PBE+D3(BJ) predicts that ordered SnSe1.25Te0.75 in P3m1 has a V/N of 27.3 Å³ per atom.

GGA-PBE predicts that ZrNF in P4/nmm (remark: doubtful: it includes the strain energy of another functional's geometry) has a total-energy difference E − E(ordered F-43m) of -168.2 meV/atom.